Relaxed structures from a DFT study of Mo on Pt's site at the 1/2⟨110⟩ 60° dislocation in Pt (Fm-3m)

They can include metastable forms and reference structures, such as a clean host or a free molecule. Learned potentials proposed many of the starting structures, and made any amorphous part.

The defect in the dipole's cell (MoPt629), relaxed in PBEsol with the first 420 atoms held:
630
Lattice="42.2779 0 -0.6929 1.1936 27.1104 0.6847 0 0 8.3149" pbc="T T T"
Pt 19.886 1.14 -0.294
Pt 26.504 3.087 -0.287
Pt 40.86 10.074 -0.264
Pt 42.398 12.442 -0.335
Pt 14.929 1.365 -0.198
Pt 28.166 5.28 -0.194
Pt 23.306 5.441 -0.23
Pt 25.012 7.633 -0.173
Pt 39.349 7.726 -0.17
Pt 31.406 2.979 -0.138
Pt 41.211 3.319 -0.053
Pt 33.006 5.25 -0.098
Pt 37.839 5.403 -0.083
Pt 29.799 7.508 -0.136
Pt 34.577 7.553 -0.115
Pt 39.685 1.034 0.012
Pt 36.293 3.096 -0.031
Pt 6.497 8.136 0.16
Pt 19.104 19.406 0.208
Pt 3.283 10.302 0.276
Pt 1.832 7.935 0.397
Pt 19.376 26.111 0.375
Pt 3.902 3.552 0.641
Pt 0.425 5.613 0.55
Pt 2.385 1.282 0.67
Pt 5.384 5.79 0.67
Pt 7.409 1.505 0.841
Pt 42.799 23.824 0.782
Pt 22.359 1.022 1.047
Pt 17.409 1.259 1.143
Pt 24.053 3.176 1.091
Pt 40.049 12.33 1.115
Pt 41.607 14.702 1.062
Pt 12.444 1.446 1.191
Pt 28.954 3.017 1.151
Pt 19.124 3.394 1.151
Pt 9.064 3.68 1.159
Pt 30.59 5.237 1.244
Pt 25.738 5.352 1.16
Pt 20.866 5.542 1.173
Pt 15.929 5.752 1.247
Pt 27.405 7.556 1.227
Pt 22.625 7.728 1.214
Pt 41.734 7.829 1.162
Pt 38.498 9.97 1.181
Pt 33.849 3.011 1.324
Pt 14.135 3.605 1.255
Pt 35.419 5.313 1.308
Pt 40.266 5.507 1.277
Pt 10.762 5.854 1.346
Pt 32.19 7.507 1.269
Pt 36.963 7.631 1.253
Pt 17.899 7.949 1.26
Pt 13.284 8.148 1.343
Pt 19.616 10.17 1.302
Pt 37.2 0.908 1.405
Pt 42.171 1.156 1.377
Pt 38.747 3.204 1.353
Pt 8.763 8.133 1.436
Pt 14.958 10.408 1.369
Pt 21.236 12.392 1.36
Pt 16.558 12.638 1.411
Pt 2.049 26.11 1.411
Pt 7.009 26.345 1.436
Pt 10.299 10.499 1.458
Pt 11.866 12.784 1.473
Pt 18.149 14.861 1.467
Pt 13.451 15.044 1.499
Pt 8.742 15.061 1.545
Pt 15.062 17.283 1.539
Pt 10.327 17.362 1.539
Pt 7.154 19.589 1.536
Pt 3.893 21.74 1.505
Pt 8.726 21.892 1.52
Pt 5.439 24.047 1.453
Pt 5.625 10.413 1.583
Pt 7.17 12.741 1.56
Pt 4.032 14.919 1.631
Pt 5.595 17.263 1.58
Pt 2.381 19.417 1.591
Pt 16.719 19.502 1.596
Pt 11.931 19.631 1.558
Pt 13.566 21.857 1.617
Pt 10.327 24.161 1.561
Pt 4.186 8.041 1.68
Pt 0.937 10.184 1.742
Pt 2.468 12.557 1.679
Pt 0.869 17.07 1.684
Pt 18.426 21.693 1.653
Pt 20.14 23.853 1.695
Pt 15.229 24.049 1.711
Pt 21.849 25.993 1.715
Pt 11.971 26.372 1.709
Pt 16.908 26.219 1.792
Pt 2.878 5.714 1.933
Pt 1.406 3.435 2.005
Pt 4.893 1.414 2.082
Pt 41.839 25.987 2.124
Pt 6.46 3.672 2.175
Pt 42.273 19.314 2.337
Pt 42.398 12.442 2.437
Pt 19.886 1.14 2.478
Pt 9.943 1.492 2.474
Pt 26.504 3.087 2.484
Pt 21.594 3.28 2.498
Pt 23.306 5.441 2.541
Pt 40.859 10.074 2.507
Pt 14.929 1.365 2.573
Pt 31.406 2.979 2.634
Pt 16.637 3.508 2.587
Pt 28.166 5.28 2.577
Pt 18.411 5.65 2.59
Pt 8.079 5.824 2.644
Pt 29.799 7.508 2.636
Pt 25.012 7.633 2.599
Pt 39.349 7.726 2.602
Pt 20.252 7.835 2.617
Pt 36.293 3.096 2.741
Pt 41.211 3.319 2.719
Pt 11.615 3.668 2.662
Pt 33.006 5.25 2.674
Pt 37.839 5.403 2.688
Pt 13.394 5.828 2.683
Pt 34.577 7.553 2.657
Pt 15.576 8.061 2.684
Pt 21.955 10.049 2.667
Pt 17.285 10.295 2.717
Pt 39.685 1.034 2.783
Pt 11.017 8.177 2.773
Pt 12.629 10.482 2.798
Pt 18.898 12.518 2.77
Pt 14.214 12.732 2.826
Pt 2.986 23.939 2.84
Pt 4.534 26.236 2.789
Pt 6.497 8.136 2.932
Pt 7.97 10.47 2.898
Pt 9.519 12.784 2.899
Pt 15.803 14.967 2.87
Pt 11.096 15.078 2.904
Pt 17.423 17.193 2.923
Pt 7.96 17.331 2.938
Pt 12.695 17.344 2.923
Pt 4.767 19.512 2.939
Pt 9.541 19.634 2.925
Pt 1.466 21.637 2.916
Pt 6.312 21.83 2.886
Pt 11.142 21.902 2.95
Pt 7.883 24.131 2.87
Pt 9.486 26.403 2.935
Pt 3.283 10.302 3.048
Pt 4.817 12.664 3.001
Pt 6.387 15.004 2.968
Pt 3.231 17.173 3.01
Pt 19.104 19.406 2.98
Pt 14.325 19.58 2.967
Pt 15.994 21.783 3.035
Pt 12.779 24.121 3.044
Pt 1.679 14.814 3.077
Pt 17.681 23.958 3.103
Pt 19.376 26.111 3.147
Pt 1.832 7.935 3.169
Pt 14.443 26.308 3.173
Pt 0.425 5.613 3.322
Pt 2.385 1.282 3.441
Pt 3.902 3.552 3.412
Pt 5.385 5.79 3.442
Pt 7.409 1.505 3.613
Pt 42.799 23.824 3.553
Pt 22.359 1.022 3.818
Pt 41.607 14.702 3.833
Pt 17.409 1.259 3.915
Pt 28.954 3.017 3.923
Pt 24.053 3.176 3.863
Pt 19.124 3.394 3.923
Pt 9.064 3.68 3.931
Pt 25.738 5.352 3.931
Pt 20.866 5.543 3.944
Pt 41.734 7.829 3.933
Pt 40.049 12.33 3.886
Pt 12.444 1.446 3.963
Pt 14.135 3.605 4.027
Pt 30.59 5.237 4.016
Pt 40.266 5.507 4.048
Pt 15.929 5.752 4.018
Pt 32.19 7.507 4.04
Pt 27.405 7.556 3.998
Pt 36.963 7.631 4.025
Pt 22.625 7.728 3.986
Pt 17.9 7.949 4.032
Pt 38.498 9.97 3.953
Pt 42.171 1.156 4.149
Pt 33.849 3.011 4.096
Pt 38.747 3.204 4.125
Pt 35.419 5.313 4.079
Pt 10.763 5.854 4.118
Pt 13.284 8.148 4.114
Pt 19.616 10.17 4.074
Pt 14.958 10.408 4.14
Pt 21.236 12.392 4.132
Pt 37.2 0.908 4.177
Pt 8.763 8.133 4.208
Pt 10.299 10.499 4.23
Pt 16.558 12.638 4.183
Pt 11.866 12.784 4.245
Pt 18.149 14.861 4.239
Pt 5.439 24.047 4.225
Pt 2.049 26.11 4.182
Pt 7.009 26.345 4.208
Pt 7.17 12.741 4.331
Pt 13.451 15.044 4.271
Pt 8.742 15.061 4.316
Pt 15.062 17.283 4.311
Pt 10.327 17.362 4.311
Pt 7.153 19.589 4.308
Pt 11.931 19.631 4.33
Pt 3.893 21.74 4.277
Pt 8.726 21.892 4.292
Pt 10.327 24.161 4.332
Pt 5.625 10.413 4.355
Pt 2.468 12.557 4.45
Pt 4.032 14.919 4.403
Pt 5.595 17.263 4.352
Pt 2.381 19.417 4.362
Pt 16.719 19.502 4.367
Pt 18.426 21.693 4.425
Pt 13.566 21.857 4.389
Pt 4.186 8.041 4.452
Pt 0.937 10.184 4.514
Pt 0.869 17.07 4.456
Pt 20.14 23.853 4.467
Pt 15.229 24.049 4.482
Pt 21.849 25.992 4.487
Pt 11.971 26.372 4.48
Pt 16.908 26.219 4.564
Pt 2.878 5.714 4.705
Pt 1.406 3.435 4.777
Pt 4.894 1.414 4.854
Pt 6.46 3.672 4.947
Pt 41.839 25.987 4.895
Pt 42.273 19.314 5.109
Pt 19.886 1.14 5.25
Pt 9.943 1.492 5.246
Pt 42.398 12.442 5.208
Pt 14.929 1.365 5.345
Pt 26.504 3.087 5.256
Pt 21.594 3.28 5.27
Pt 28.166 5.28 5.349
Pt 23.306 5.441 5.313
Pt 40.859 10.074 5.279
Pt 31.406 2.979 5.406
Pt 16.638 3.508 5.359
Pt 11.615 3.668 5.433
Pt 33.006 5.25 5.445
Pt 18.412 5.65 5.362
Pt 8.079 5.824 5.416
Pt 29.799 7.508 5.408
Pt 25.012 7.633 5.37
Pt 34.577 7.553 5.428
Pt 39.349 7.726 5.373
Pt 20.252 7.835 5.389
Pt 21.955 10.049 5.439
Pt 36.293 3.096 5.513
Pt 41.211 3.319 5.491
Pt 37.839 5.403 5.46
Pt 13.394 5.828 5.455
Pt 15.576 8.061 5.456
Pt 11.017 8.177 5.545
Pt 17.285 10.295 5.489
Pt 18.898 12.518 5.542
Pt 39.685 1.034 5.555
Pt 12.629 10.482 5.569
Pt 14.214 12.732 5.597
Pt 15.803 14.967 5.641
Pt 2.986 23.939 5.612
Pt 7.883 24.131 5.642
Pt 4.534 26.236 5.56
Pt 6.497 8.136 5.703
Pt 7.97 10.47 5.67
Pt 9.519 12.784 5.67
Pt 6.387 15.004 5.739
Pt 11.096 15.078 5.675
Pt 17.423 17.193 5.695
Pt 7.96 17.331 5.71
Pt 12.695 17.344 5.695
Pt 4.767 19.512 5.711
Pt 9.541 19.634 5.697
Pt 14.325 19.58 5.739
Pt 1.465 21.637 5.688
Pt 6.312 21.83 5.658
Pt 11.142 21.902 5.722
Pt 9.486 26.403 5.706
Pt 3.283 10.302 5.819
Pt 4.817 12.664 5.772
Pt 1.679 14.814 5.848
Pt 3.231 17.173 5.782
Pt 19.104 19.406 5.751
Pt 15.994 21.783 5.807
Pt 12.779 24.121 5.815
Pt 1.832 7.935 5.94
Pt 17.68 23.958 5.875
Pt 19.376 26.111 5.919
Pt 14.443 26.308 5.944
Pt 0.425 5.613 6.093
Pt 2.385 1.282 6.213
Pt 3.902 3.552 6.184
Pt 5.385 5.79 6.213
Pt 42.799 23.824 6.325
Pt 7.409 1.505 6.384
Pt 22.359 1.022 6.59
Pt 24.053 3.176 6.634
Pt 41.607 14.702 6.605
Pt 17.409 1.259 6.687
Pt 12.444 1.446 6.735
Pt 28.954 3.017 6.695
Pt 19.124 3.394 6.695
Pt 9.064 3.68 6.702
Pt 25.738 5.352 6.703
Pt 20.866 5.543 6.716
Pt 41.734 7.829 6.705
Pt 38.498 9.97 6.725
Pt 40.049 12.33 6.658
Pt 14.135 3.605 6.798
Pt 30.59 5.237 6.788
Pt 40.266 5.507 6.82
Pt 15.929 5.752 6.79
Pt 32.19 7.507 6.812
Pt 27.405 7.556 6.77
Pt 36.963 7.631 6.797
Pt 22.625 7.728 6.758
Pt 17.9 7.949 6.803
Pt 19.616 10.17 6.846
Pt 37.2 0.908 6.948
Pt 42.171 1.156 6.921
Pt 33.849 3.011 6.867
Pt 38.747 3.204 6.897
Pt 35.419 5.313 6.851
Pt 10.762 5.854 6.889
Pt 13.284 8.148 6.886
Pt 14.958 10.408 6.912
Pt 21.236 12.392 6.904
Pt 8.763 8.133 6.98
Pt 10.299 10.499 7.002
Pt 16.558 12.638 6.954
Pt 11.866 12.784 7.017
Pt 18.149 14.861 7.011
Pt 13.451 15.044 7.042
Pt 3.893 21.74 7.048
Pt 5.439 24.047 6.996
Pt 2.049 26.11 6.954
Pt 7.009 26.345 6.979
Pt 5.625 10.413 7.126
Pt 7.17 12.741 7.103
Pt 8.742 15.061 7.088
Pt 5.595 17.263 7.123
Pt 15.062 17.283 7.083
Pt 10.327 17.362 7.083
Pt 2.381 19.417 7.134
Pt 16.719 19.502 7.139
Pt 7.153 19.589 7.08
Pt 11.931 19.631 7.101
Pt 8.726 21.892 7.063
Pt 10.327 24.161 7.104
Pt 4.186 8.041 7.224
Pt 2.468 12.557 7.222
Pt 4.032 14.919 7.174
Pt 0.869 17.07 7.227
Pt 18.426 21.693 7.196
Pt 13.566 21.857 7.16
Pt 20.14 23.853 7.239
Pt 0.937 10.184 7.286
Pt 15.229 24.049 7.254
Pt 21.849 25.992 7.259
Pt 16.908 26.219 7.336
Pt 11.971 26.372 7.252
Pt 1.406 3.435 7.549
Pt 2.878 5.714 7.477
Pt 4.893 1.414 7.625
Pt 6.46 3.672 7.718
Pt 41.839 25.987 7.667
Pt 42.273 19.314 7.88
Pt 9.943 1.492 8.018
Pt 21.594 3.28 8.042
Pt 16.637 3.508 8.131
Pt 18.411 5.65 8.134
Pt 11.615 3.668 8.205
Pt 8.079 5.824 8.187
Pt 13.393 5.828 8.227
Pt 20.252 7.835 8.16
Pt 15.576 8.061 8.227
Pt 21.955 10.049 8.211
Pt 11.017 8.177 8.317
Pt 17.285 10.295 8.261
Pt 12.629 10.482 8.341
Pt 18.898 12.518 8.314
Pt 4.533 26.236 8.332
Pt 7.97 10.47 8.442
Pt 14.214 12.732 8.369
Pt 9.519 12.784 8.442
Pt 15.803 14.967 8.413
Pt 11.096 15.078 8.447
Pt 6.312 21.83 8.429
Pt 2.986 23.939 8.384
Pt 7.883 24.131 8.414
Pt 4.817 12.664 8.544
Pt 6.387 15.004 8.511
Pt 17.423 17.193 8.467
Pt 7.96 17.331 8.482
Pt 12.695 17.344 8.467
Pt 4.767 19.512 8.483
Pt 9.541 19.634 8.468
Pt 14.325 19.58 8.511
Pt 1.465 21.637 8.46
Pt 11.142 21.902 8.493
Pt 9.485 26.403 8.478
Pt 1.679 14.814 8.62
Pt 3.231 17.173 8.554
Pt 15.994 21.783 8.578
Pt 17.68 23.958 8.647
Pt 12.779 24.121 8.587
Pt 14.443 26.308 8.716
Pt 24.828 0.914 -0.368
Pt 29.764 0.764 -0.28
Pt 39.259 14.588 -0.259
Pt 36.134 9.881 -0.159
Pt 37.695 12.226 -0.21
Pt 31.402 9.784 -0.118
Pt 26.67 9.851 -0.116
Pt 28.28 12.103 -0.078
Pt 32.985 12.089 -0.122
Pt 29.864 14.383 -0.051
Pt 34.556 14.406 -0.135
Pt 31.43 16.698 -0.051
Pt 34.726 0.802 -0.014
Pt 23.578 12.268 -0.045
Pt 25.172 14.49 0.009
Pt 32.923 19.027 -0.036
Pt 20.491 14.739 0.06
Pt 26.764 16.726 0.055
Pt 22.107 16.96 0.119
Pt 28.428 18.993 0.06
Pt 23.814 19.184 0.165
Pt 25.822 21.381 0.173
Pt 20.869 21.594 0.25
Pt 27.617 23.525 0.161
Pt 29.3 25.684 0.24
Pt 32.681 23.458 0.279
Pt 22.616 23.74 0.27
Pt 24.33 25.874 0.277
Pt 34.329 25.646 0.586
Pt 36.344 21.348 0.753
Pt 37.83 23.592 0.778
Pt 39.348 25.863 0.752
Pt 41.307 21.531 0.869
Pt 27.292 0.825 1.027
Pt 39.898 19.209 1.014
Pt 38.445 16.842 1.141
Pt 35.34 12.138 1.226
Pt 36.908 14.48 1.193
Pt 32.243 0.737 1.261
Pt 29.036 9.798 1.27
Pt 33.769 9.808 1.253
Pt 24.307 9.939 1.271
Pt 30.634 12.07 1.289
Pt 25.927 12.164 1.324
Pt 32.208 14.36 1.298
Pt 33.753 16.675 1.294
Pt 35.223 19.001 1.259
Pt 27.514 14.402 1.369
Pt 22.83 14.61 1.421
Pt 29.087 16.652 1.404
Pt 30.685 18.948 1.377
Pt 24.434 16.834 1.476
Pt 19.769 17.08 1.525
Pt 26.122 19.069 1.521
Pt 28.342 21.3 1.501
Pt 30.122 23.448 1.535
Pt 21.463 19.297 1.576
Pt 33.666 21.31 1.587
Pt 23.318 21.485 1.604
Pt 25.103 23.622 1.602
Pt 26.81 25.766 1.62
Pt 31.785 25.638 1.729
Pt 35.268 23.471 2.021
Pt 36.836 25.73 2.11
Pt 40.325 23.71 2.186
Pt 38.855 21.431 2.254
Pt 24.827 0.913 2.404
Pt 40.791 16.96 2.447
Pt 29.76 0.763 2.492
Pt 39.259 14.587 2.513
Pt 37.555 19.1 2.495
Pt 36.133 9.879 2.613
Pt 37.695 12.225 2.562
Pt 34.552 14.398 2.636
Pt 36.099 16.731 2.608
Pt 31.401 9.778 2.654
Pt 26.669 9.852 2.655
Pt 28.28 12.094 2.696
Pt 32.989 12.065 2.651
Pt 23.579 12.269 2.726
Pt 29.864 14.356 2.723
Pt 31.421 16.644 2.739
Pt 34.72 0.797 2.757
Pt 25.168 14.491 2.783
Pt 20.49 14.738 2.832
Pt 26.757 16.723 2.827
Pt 28.431 18.982 2.842
Pt 32.926 19.002 2.761
Pt 30.976 21.252 2.826
Pt 22.105 16.956 2.891
Pt 23.791 19.18 2.937
Pt 25.792 21.378 2.947
Pt 27.604 23.522 2.934
Pt 20.863 21.593 3.023
Pt 22.613 23.739 3.042
Pt 29.29 25.688 3.015
Pt 24.328 25.872 3.049
Pt 32.658 23.443 3.053
Pt 34.314 25.635 3.354
Pt 36.362 21.346 3.523
Pt 37.832 23.593 3.548
Pt 39.347 25.864 3.522
Pt 41.307 21.531 3.64
Pt 27.291 0.825 3.801
Pt 39.898 19.208 3.788
Pt 38.444 16.842 3.913
Pt 32.244 0.738 4.032
Pt 29.036 9.797 4.044
Pt 33.769 9.807 4.03
Pt 24.306 9.94 4.042
Pt 35.34 12.138 3.999
Pt 36.908 14.48 3.963
Pt 35.221 19.002 4.014
Pt 30.634 12.068 4.064
Pt 25.927 12.165 4.096
Pt 27.515 14.403 4.141
Pt 32.208 14.361 4.07
Pt 33.751 16.679 4.071
Pt 22.83 14.611 4.195
Pt 29.088 16.655 4.165
Pt 30.673 18.956 4.225
Pt 24.435 16.835 4.25
Pt 19.77 17.081 4.297
Pt 26.125 19.068 4.273
Pt 28.35 21.301 4.275
Pt 33.716 21.314 4.348
Pt 30.121 23.441 4.315
Pt 21.466 19.299 4.353
Pt 23.323 21.486 4.38
Pt 25.105 23.621 4.377
Pt 26.81 25.765 4.394
Pt 31.786 25.637 4.5
Pt 35.289 23.483 4.791
Pt 36.844 25.735 4.88
Pt 38.859 21.429 5.027
Pt 40.328 23.709 4.956
Pt 24.828 0.914 5.176
Pt 40.791 16.959 5.219
Pt 29.763 0.763 5.263
Pt 37.696 12.226 5.334
Pt 39.259 14.588 5.285
Pt 37.539 19.104 5.267
Pt 31.402 9.783 5.427
Pt 26.67 9.852 5.426
Pt 36.134 9.881 5.385
Pt 32.985 12.088 5.423
Pt 34.555 14.406 5.405
Pt 36.104 16.735 5.376
Pt 34.727 0.803 5.528
Pt 28.28 12.103 5.469
Pt 23.577 12.269 5.497
Pt 29.864 14.379 5.499
Pt 31.424 16.69 5.532
Pt 25.172 14.491 5.556
Pt 20.49 14.739 5.604
Pt 26.767 16.727 5.6
Pt 28.428 19.001 5.633
Pt 32.919 19.028 5.556
Pt 31.1 21.228 5.605
Pt 22.107 16.961 5.663
Pt 23.817 19.186 5.707
Pt 25.832 21.382 5.723
Pt 27.619 23.526 5.709
Pt 20.87 21.595 5.795
Pt 32.696 23.462 5.82
Pt 22.617 23.741 5.815
Pt 29.301 25.681 5.785
Pt 24.331 25.874 5.82
Pt 34.334 25.65 6.126
Pt 36.363 21.353 6.296
Pt 37.841 23.596 6.32
Pt 39.353 25.864 6.294
Pt 41.307 21.531 6.412
Pt 27.294 0.826 6.572
Pt 39.895 19.209 6.559
Pt 36.908 14.483 6.735
Pt 38.444 16.845 6.684
Pt 32.249 0.741 6.804
Pt 29.036 9.8 6.815
Pt 33.768 9.815 6.799
Pt 24.304 9.936 6.814
Pt 30.633 12.078 6.835
Pt 35.339 12.143 6.77
Pt 32.208 14.382 6.843
Pt 33.773 16.68 6.837
Pt 35.222 19.01 6.79
Pt 25.922 12.155 6.868
Pt 27.517 14.41 6.912
Pt 29.109 16.72 6.946
Pt 22.83 14.612 6.965
Pt 24.437 16.835 7.02
Mo 30.66 18.937 6.952
Pt 28.426 21.324 7.045
Pt 19.77 17.082 7.069
Pt 26.128 19.07 7.055
Pt 21.471 19.301 7.121
Pt 33.709 21.331 7.129
Pt 23.335 21.487 7.148
Pt 30.164 23.461 7.082
Pt 25.113 23.626 7.147
Pt 26.816 25.768 7.165
Pt 31.803 25.647 7.272
Pt 35.292 23.487 7.564
Pt 40.328 23.709 7.73
Pt 36.848 25.736 7.653
Pt 38.855 21.429 7.8
Pt 40.792 16.959 7.99
Pt 37.537 19.105 8.042
Pt 36.105 16.735 8.153
Pt 31.039 21.225 8.348
